Calculated properties

MoO2Cl2 adsorbed on Mo(110) precovered with 14.3 Al per nm², 1.12 nm² cell by rev-vdW-DF2 (remark: it may split as it lands) => net atoms-in-molecules (AIM) charge of the adsorbate -3.82 e, ΔWF on adsorption 0.03 eV, harmonic ν$_{max}$ of the adsorbate 590 cm-1
a-GaZnO (Ga:Zn = 1:1), Ga atom (with a share of the trapped electrons; neighbours O at 1.88, 1.90 and 1.99 Å; nearest metal Zn at 2.34 Å; 4.6 Å from the defect) at interstitial H (charge -1; as a hydroxyl; nearest metals Zn at 2.5 Å, Zn at 2.6 Å, Zn at 3.0 Å, Ga at 3.0 Å and Zn at 3.2 Å) by LAK ΔSCF on r²SCAN geometries (remark: not checked against measurements; a learned potential made the glass; metals trap two of the electrons; without the cell's charged background, about 0.2 eV higher per unit of positive charge) => Ga 2p core-level binding energy shift relative to the Ga average in the defect-free film -0.67 eV
I adsorbed on clean Rh(100), coverage 13.9 nm⁻², 1.15 nm² cell by r²SCAN+rVV10 (remark: a rebuilt layer, which a real surface needn't reach; its electronic state is in doubt; r2SCAN+rVV10's magnetism here may be an artefact; this method missed its lab check on level shifts) => WF 6.03 eV, work function shift with respect to the unmodified surface 0.83 eV
tetragonal Pt$_{2}$Si (I4/mmm), suspended (101)-oriented film, 0.33 nm in thickness,, 3 atomic layers, both faces Pt-terminated and cut 0.82 Å above the next Si layer by r2SCAN meta-GGA (remark: not checked against measurements) => energy per atom relative to the bulk crystal at 0 K 0.937 eV atom⁻¹, excess energy per unit nominal surface area at 0 K 1.60 J/m2